Simulation summary

When Cd substituting for In in HgInCl (I4/mmm) (1 in 10) is calculated with r2SCAN+rVV10, the density of states within about 0.4 eV of the Fermi energy is 0.120 states/eV per atom.